First-principles data

Si at the Σ3(112)[1-10] symmetric tilt GB in fcc Rh, boundary loaded with 1.41 solute atoms per nm²
functional: PBEsol
remark: the same calculation in r2SCAN missed its lab check
ΔE_seg of the lowest-energy segregation site vs. the most stable bulk Rh site (negative = favourable): -0.43 eV